Calculated properties

CsScTe2 in I-42d | r²SCANh | calculated electronic band gap 2.95 eV
Sr3Os2Tc2O12 in C2 | r2SCAN | calculated electronic band gap 0.68 eV